DFT results

When C8H6Br2N2 in Pca2_1, no. 29 is calculated with MS-PBEl, the electron effective mass is 1.77 mₑ.
We ran DFT (PBEsol) on Mo3C in Pnma, no. 62 and found that its volume per atom is 13 Å³/atom.
When FeGa in Pm-3m, no. 221 is calculated with r2SCAN+SOC, the density of states within about 0.2 eV of the Fermi energy is 0.984 states/eV per atom, the largest on-site spin moment is 2.416 Bohr magnetons and the maximum absolute site-resolved orbital moment m_orb is 0.075 Bohr magnetons.
We ran DFT (PBEsol) on a sheet of CdSn5O6 (-1.6% biaxial strain in its plane) (remark: doubtful) and found that its CBM depth below vacuum is 3.4 eV.
When TiMoS2Te2 in P-6m2, no. 187 ((0001) plane strained biaxially by +2.25%) is calculated with HSE06 hybrid DFT, the computed E_gap is 0.0 eV.
We ran optPBE-vdW on C14H4Cl6N4 in P-1, no. 2 and found that its formation energy per atom is -0.1 eV per atom.
When Li2BaSnO4 in I-42m, no. 121 is calculated with MACE-MPA-0 (machine-learned potential), the softest optical mode frequency at q = 0 (negative if unstable) is 118.8 1/cm.
We ran DFT-LDA on InSnTe in R-3m and found that its formation energy per atom is -0.2 eV per atom.